Computed values

| Formula | Symmetry | Theory | Volume [Å³ per atom] |
|---|---|---|---|
| ZnHg$_2$CdTe$_2$S$_2$ | Amm2, no. 38 | r2SCAN | 28.6 |